First-principles data

## silanol-terminated SiO2 (α-cristobalite, (101) face) with 4.9 single ≡Si–OH sites per nm², O atom (in C10H25HfN2O; bonded to C and Hf; accepting an H bond from O) of the adsorbed product of the step O-Hf(NEtMe)3* + tBuOH → O-Hf(NEtMe)2(OtBu)* + HNEtMe (earlier: Hf(NEtMe)4 binds at O-H and loses NEtMe as HNEtMe), surface coverage 0.61 nm⁻²
HSE06 ΔSCF on r²SCAN+rVV10 geometries results
remark: not checked against measurements; the product may have lower forms
core-level O 1s binding-energy shift (relative to O bonded to H and C in gaseous tBuOH): -1.98 eV

## single Pb adatom on a free-standing pristine 1H-WSe2 monolayer
RPBE on r²SCAN+rVV10 geometries results
remark: the same calculation in r2SCAN+rVV10 missed its lab check
Eb at the lowest-energy site, relative to the free atom (positive = bound): 0.42 eV
transition-state energy for penetration relative to the free atom: 6.34 eV

## HCN(ads) on Mo5Si3(110) with Si termination
rev-vdW-DF2 results
change in zero-point energy upon adsorption: 0.05 eV
net adsorbate charge (Bader partitioning of the electron density): -1.46 e
ΔΦ upon adsorption (1 adsorbate per 1.01 nm²): -0.18 eV
maximum harmonic vibrational wavenumber of the adsorbate: 3058 cm^-1

## a-In–Ga–Zn–O with cation ratio In:Ga:Zn = 4:2:3, O atom (bonded to 2 In and 1 Zn at 1.87 to 2.14 Å), defect-free, melt-quenched sample 3
HSE06 on r²SCAN geometries results
remark: such values missed their lab check; a learned potential made the glass
C_Q(¹⁷O): 5.82 MHz

## LaF3(0001), reaction La* + F* + H(Me2amd)(g) → La(Me2amd)* + HF(g) (Me2amd = N,N'-dimethylacetamidinate) at a top La atom (originally bonded to 9 F), 1.33 nm² cell
rev-vdW-DF2//r²SCAN+rVV10 results
remark: not checked against measurements
energy change on ligand uptake: 0.93 eV

## gas-phase reaction BiMe2(NH2) → BiMe2 + NH2
ωB97M-V//PBE0-D3(BJ) results
remark: not checked against measurements
bond dissociation energy at 298 K (as an enthalpy): 232.6 kJ/mol
ΔG_rxn at 298 K and 1 bar: 189 kJ/mol
ΔG_rxn at 500 K and 1 bar: 159 kJ/mol
ΔG_rxn at 700 K and 1 bar: 130 kJ/mol

## CHCC* → CH* + C2* on Al-terminated θ-CuAl2(001)
harmonic transition-state theory on optB88-vdW//rev-vdW-DF2 results
remark: the same calculation in rev-vdW-DF2 missed its lab check on barriers; the surface itself rearranges
log10 of the rate constant of the forward reaction in s⁻¹ at 200 °C: -0.8
log10 of the rate constant of the forward reaction in s⁻¹ at 300 °C: 1.6
log10 of the rate constant of the forward reaction in s⁻¹ at 400 °C: 3.3

## a-In–Ga–Zn–O with cation ratio In:Ga:Zn = 4:1:1, O atom (bonded to 4 In; to 3 In and 1 Zn without the defect; 2.50 Å from the defect) at interstitial H (charge -1; as H on metal; nearest metals Zn at 1.7 Å, In at 2.3 Å, In at 2.4 Å, In at 2.5 Å and In at 3.0 Å)
r²SCAN results
remark: not checked against measurements; a learned potential made the glass; usually not the lowest form at this charge; includes a lasting rearrangement of the glass; without the cell's charged background, about 0.2 eV higher per unit of positive charge; with the core hole its sign may differ
O 1s BE shift (initial state only) vs. mean O BE of the defect-free film: 0.51 eV
initial-state chemical shift of the O 1s XPS binding energy from the same atom's defect-free value: 0.57 eV